First-principles data

Fe2PdPtNi4B4 (Amm2, No. 38) by DFT (PBEsol) -> calculated band gap 0.00 eV